| Compound | Symmetry | System | Functional | Remark | Result |
|---|---|---|---|---|---|
| Si(100)-2×1:Cl, with a single Cl on every dimer atom | - | reaction Cl* + SiMe3(NMe2) → NMe2* + SiMe3Cl (SiMe3(NMe2) = (dimethylamino)trimethylsilane), cell footprint 1.18 nm², gas pressure set to 10 Pa | transition-state theory on ωB97M-V//r2SCAN+rVV10 | r2SCAN+rVV10 missed its lab check on sticking probabilities; a higher saddle may lie on the way | log10 of the reverse rate constant in s⁻¹ (250 °C) -7.4 |
| gas-phase reaction BiBr3 + H2O → BiBr2(OH) + HBr | - | - | transition-state theory on ωB97M-V | not checked against measurements; the saddle lies below the separated products; the barrier from the reactants' complex may be much higher | log10 of the rate per molecule in s⁻¹ under 100 Pa of the co-reactant (200 °C) -3.3; log10 of the rate per molecule in s⁻¹ under 100 Pa of the co-reactant (300 °C) -2.2; log10 of the rate per molecule in s⁻¹ under 100 Pa of the co-reactant (400 °C) -1.4 |
| one Mg atom on a perfect, vacancy-free 1H-MoTe₂ ML sheet (freestanding) | - | - | rev-vdW-DF2 on r2SCAN+rVV10 geometries | not checked against measurements | barrier to pass through the sheet from where it lands 2.42 eV |
| gaseous CoCl2(NMe3) | - | - | r2SCAN-D4//PBE0-D3(BJ) | - | energy of the broken-symmetry doublet relative to the quartet 54.8 kJ/mol |
| periclase (magnesium oxide) | - | C_Mg center, BTE-RTA, T = 300 K, off-centre C with q = +2, n_def = 1 × 10^20 cm^-3, phonon–electron scattering omitted | PBEsol (partly with r2SCAN force constants) + T-matrix and Boltzmann transport | the same calculation in r2SCAN missed its lab check on dopants that give free carriers; the defect's scattering is probably a little low | phonon frequency (below which 50% of the heat is carried) 4.9 THz; phonon mean free path (below which 50% of the heat is carried) 27 nm |
| gas-phase negative-ion formation process ZnH + e⁻ → H⁻ + Zn | - | - | B2GP-PLYP-D3(BJ)//ωB97X-D3(BJ) | not checked against measurements | thermochemical threshold energy at 0 K 0.31 eV |
| gas-phase ion-pair formation e⁻ + BaMe → Ba⁺ + CH3⁻ + e⁻ | - | - | B2GP-PLYP-D3(BJ)//ωB97X-D3(BJ) | not checked against measurements | thermochemical threshold energy at 0 K 6.91 eV |
| 2H-MoSe2 | P63/mmc | F on Se's site | HSE06 | this method missed its lab check on levels | zero phonon line (electron capture at charge +1) 0.83 eV; relaxation energy (electron capture at charge +1) 0.34 eV; mean phonon energy (electron capture at charge +1) 15 meV; lower bound on the Huang Rhys factor (electron capture at charge +1) 22.4; classical barrier to nonradiative capture (electron capture at charge +1) 0.17 eV; emission peak if radiative (electron capture at charge +1) 0.49 eV |
| NaTl-type LiZn | Fd-3m | r2SCAN structure | HSE06 + Boltzmann transport with a constant mean free path | not checked against measurements | transverse orbital magnetoresistance Δρ/ρ (averaged over three axes, with field times mean free path at 100 T nm) 0.46 %; transverse orbital magnetoresistance Δρ/ρ (averaged over three axes, with field times mean free path at 1000 T nm) 17 %; longitudinal orbital magnetoresistance Δρ/ρ (averaged over three axes, with field times mean free path at 100 T nm) 0.28 %; longitudinal orbital magnetoresistance Δρ/ρ (averaged over three axes, with field times mean free path at 1000 T nm) 8.9 % |
| wurtzite zinc oxide | - | Cu_Zn-V_O pair, charge -1, atom: O with 3 Zn at 1.95 Å and 1 Cu at 2.16 Å, 2.2 Å from the defect | PBEsol ΔSCF on r2SCAN geometries | such values missed their lab check | core-level O 1s binding-energy shift (relative to the perfect crystal) -0.84 eV |
| substrate-free Hf₀.₅Zr₀.₅O₂ film 6 cation layers thick, cut parallel to the (001) plane of the tetragonal P42/nmc crystal | - | indexing cell: 3.6 × 3.6 × 5.2 Å, cation order: alternating Hf/Zr planes, surface cell: 1×2, adsorbates: none | HSE06 on r2SCAN+rVV10 geometries | not checked against measurements; it may have no barrier to the lower form; only metastable; the k-mesh can miss a band edge | ionisation energy (mean of both faces) 8.34 eV; electron affinity (mean of both faces) 3.15 eV; calculated band gap (counting any surface states) 5.19 eV |
| RuO₄/(2×2)-O/Ru(0001) with a quarter monolayer of hcp-site O | - | coverage 0.99 per nm², reacted: split into RuO2 (on Ru) and 2 × O (on Ru), 2 Ru-O bonds opened | vdW-DF2 | not checked against measurements; other products may be lower | reactive adsorption energy from the gas (negative if exothermic) -3.32 eV |
| wurtzite BeO | P63mc | S on O's site | r²SCAN | may be far off, from a poor partition | Bader charge of the S atom (defect charge +4) 0.86 e; Bader charge of the S atom (defect charge +3) 0.28 e; Bader charge of the S atom (defect charge +2) -0.42 e; Bader charge of the S atom (defect charge +1) -1.04 e; Bader charge of the S atom (defect charge 0) -1.66 e; Bader charge of the S atom (defect charge -2) -1.68 e |
| Ga_W in free-standing monolayer 2H-WS₂ | - | - | HSE06 | a lower bound, as the guest's own compounds aren't counted; not checked against measurements | formation energy when neutral (W-rich, with Ga from solid Ga) 4.94 eV; formation energy when neutral (S-rich, with Ga from solid Ga) 2.19 eV |
| near-interface C dangling bond with three Si back-bonds at Al₂O₃/4H-SiC(0001) | - | 0.9 Å into the 4H-SiC from interface 2, the C face, (000-1), of 4H-SiC against Al2O3, total charge 0, reaction: C• + H2 → C-H + H | HSE06 + transition-state theory with a kT/h prefactor | one path at one site in one model; the released atom ends up bonded, not free; the products have a lower arrangement; this method missed its lab check | log10 of the zero-point-corrected reverse rate per second (at 125 °C) 9.5; log10 of the zero-point-corrected reverse rate per second (at 400 °C) 11.1 |
| isolated neutral Ti–Cs atom pair | - | lowest state found, impact parameter b = 0, vs. Ecm | scalar-relativistic ωB97M-V | not checked against measurements | distance of closest approach (at 1000 eV) 0.615 Å; distance of closest approach (at 3000 eV) 0.432 Å |
| amorphous SiBCN with 8% H (modelled as Si28B24N54C8H10) | - | reaction Si-N + HF → Si-F + H-N of one molecule with one Si-N bond, at one 1.78 Å bond picked as typical, with the attacked Si bonded to 4 N, and the leaving N to 3 Si at angles of 111° and 122° to the bond | transition-state theory on r2SCAN+rVV10 | not checked against measurements; the glass is a bond-switching model; no tunnelling or back reaction | log10 of the prefactor in s⁻¹ (including the zero-point term, 25 °C) 13.3; log10 of the prefactor in s⁻¹ (including the zero-point term, 400 °C) 13.0; log10 of the prefactor in s⁻¹ (including the zero-point term, 900 °C) 12.9 |
| reaction Me-amd* → CH3NC(CH3)NCH2* + H* on Al/Co-terminated CoAl(110) | - | Me-amd: N,N'-dimethylacetamidinate | harmonic transition-state theory on rev-vdW-DF2 | this method missed its lab check on barriers; the program warned about an electronic state | log10 of the forward rate constant in s⁻¹ (200 °C) 9.1; log10 of the forward rate constant in s⁻¹ (300 °C) 9.5; log10 of the forward rate constant in s⁻¹ (400 °C) 9.8; log10 of the backward rate constant in s⁻¹ (300 °C, per site at unit coverages) 5.4 |
| isolated neutral Mg–Sr atom pair | - | lowest state found, impact parameter b = 0, vs. Ecm | scalar-relativistic CCSD(T) | not checked against measurements; less sure, as one determinant describes the pair poorly | distance of closest approach (at 10 eV) 1.750 Å; distance of closest approach (at 30 eV) 1.360 Å |
| amorphous InGaZnO₄ | - | O atom (bonded to 2 Ga and 1 Zn; 3.89 Å from the defect) at interstitial H (charge -1; as H on metal; nearest metals Zn at 1.6 Å, Zn at 1.7 Å, Zn at 3.0 Å, Ga at 3.1 Å and Zn at 3.2 Å) | r²SCAN | such values missed their lab check; a learned potential made the glass; usually not the lowest form at this charge | quadrupole coupling C_Q of ¹⁷O 4.66 MHz; field-gradient asymmetry η 0.61 |
| tricarbonyl(1,3-cyclohexadiene)ruthenium adsorbed on bare Mo(110) | - | coverage 0.89 × 10¹⁴ cm⁻², molecular state | vdW-DF2 | - | shortest bond from adsorbate C to surface Mo 2.18 Å |
| slab model of the monoclinic ZrO₂ (1̄11) surface (P21/c, free-standing, 5 cation layers) | - | surface oxygen replaced by fluorine (2 F per O), 2 O exchanged per side per 44 Å² | r2SCAN+rVV10 | not checked against measurements | mean bond length of F bound to 1 cation (at the face with the higher vacuum level) 1.90 Å; mean Bader charge of F bound to 1 cation (at the face with the higher vacuum level) -0.67 e; mean bond length of F bound to 2 cations (at the face with the higher vacuum level) 2.12 Å; mean Bader charge of F bound to 2 cations (at the face with the higher vacuum level) -0.74 e; mean bond length of F bound to 3 cations (at the face with the higher vacuum level) 2.25 Å; mean Bader charge of F bound to 3 cations (at the face with the higher vacuum level) -0.79 e |
| dissociation of adsorbed AlHI₂ into AlHI* and I* on Al-terminated Al₃Ti(110) | - | - | RPBE//rev-vdW-DF2 | - | activation barrier from the adsorbed reactant 0.24 eV; energy of the transition state relative to the gas-phase reactant -1.28 eV |
| LaB6 | Pm-3m | r2SCAN structure | r2SCAN + SOC + Boltzmann transport with a constant mean free path | the same calculation in r2SCAN missed its lab check | ordinary weak-field Hall coefficient at 295 K (negative if electron-like) -1.48 ×10⁻¹⁰ m³/C |
| dried amorphous SiO₂ surface exposing strained Si sites (free OH density 1.4 nm⁻²) | - | MoCl5 adsorbed on a full inhibitor layer of (dimethylamino)trimethylsilane (bound by SiMe3(NMe2) → SiC3H9* + C2H6N*; 0.7 per nm²), 1.45 nm² surface unit cell | transition-state theory on r2SCAN+rVV10 | not checked against measurements; one patch of a glass that a learned potential made; the slab has a lower form; with estimated vibrations | Arrhenius activation energy of molecular desorption (400 °C) 0.74 eV; log10 of the prefactor of molecular desorption in s⁻¹ (400 °C) 16.5; log10 of the rate constant of molecular desorption in s⁻¹ (250 °C) 9.4; log10 of the rate constant of molecular desorption in s⁻¹ (400 °C) 11.0; log10 of the rate constant of molecular desorption in s⁻¹ (550 °C) 12.0 |
| the gas-phase dissociation GaH(NEtMe)⁺ → GaH⁺ + NEtMe | - | - | ωB97M-V//ωB97X-D3(BJ) | not checked against measurements | dissociation energy at 0 K 3.70 eV |
| substitutional CO at the Se site in a freestanding InSe monolayer | - | - | HSE06 | the same atoms are lower as another defect; such values missed their lab check | transition level above valence band (-1/-2) 2.64 eV; transition level below conduction band (-1/-2) -0.37 eV; transition level relative to the vacuum level (-1/-2) -3.80 eV |
| reaction SiH₂ClBr(g) → SiH₂Br(g) + Cl(g) | - | - | PBE0-D3(BJ)//ωB97X-D3(BJ) | not checked against measurements | bond dissociation energy at 0 K 4.56 eV |
| reaction of the HF₂⁻ anion with AlF₂(H₂O)–OAl(OH)₂(H₂O) (model compound for Al₂O₃) that cleaves the Al–O linkage in water | - | 1 M etchant, 3 more waters treated explicitly, bond from the metal to the incoming group forms first | ωB97M-V/C-PCM//B3LYP-D4 | this method missed its lab check; includes the metal's uptake of water; the metal may hold too few waters; forms with a further bridge, which can be much lower, were left out | Gibbs energy of the reactant complex relative to the separated reactants (25 °C) -24.6 kJ/mol; Gibbs energy of the first transition state relative to the separated reactants (Al-F forms, 25 °C) -11.6 kJ/mol; Gibbs energy of the first intermediate relative to the separated reactants (with the bond whole and a new group other than water on the metal, 25 °C) -67.4 kJ/mol; Gibbs energy of the second transition state relative to the separated reactants (Al-F forms and H transfer, 25 °C) -45.7 kJ/mol; Gibbs energy of the second intermediate relative to the separated reactants (with the bond whole and a new group other than water on the metal, 25 °C) -80.9 kJ/mol; Gibbs energy of the third transition state relative to the separated reactants (Al-O breaks, 25 °C) -56.0 kJ/mol |
| tetragonal BaTiO₃(001) film (space group P4mm) between two short-circuited RuO₂-terminated SrRuO₃(001) electrodes | - | 17 cation planes thick, ending in BaO, cubic perovskite SrRuO3 strained to fit the film, abrupt single-domain model, with La in place of all the outermost cations at its top interface, polarized away from the top interface, reached by spontaneous reversal from the opposite polarity, at the interface that the polarization points away from | r2SCAN+rVV10 | not checked against measurements | distance from the film's outermost cations to the electrode's first plane 1.77 Å; buckling of the electrode's first plane 0.20 Å; Bader charge of the nearer half of the electrode -3.67 e/nm²; mean Bader charge of the film's outermost O -1.21 e; greatest height of the film's O beyond its outermost cations -0.09 Å |
| H₂ at the OH-terminated 4H-SiC(0001) surface, one OH per topmost Si | - | coverage 1.02 × 10¹⁴ cm⁻², molecular state | r2SCAN+rVV10 | not checked against measurements; an idealized termination | adsorption energy (negative if bound) -0.05 eV |
| CdTe (cadmium telluride) | #216 | nitrogen on a tellurium site at a coherent twin boundary (CTB) on (111), ortho-twin, in the -1 charge state | r²SCAN | - | Bader charge of N (on the site nearest the fault plane) -1.33 e; distance from N to its nearest atom (on the site nearest the fault plane) 2.19 Å; Bader charge of N (far from the fault) -1.32 e; distance from N to its nearest atom (far from the fault) 2.189 Å |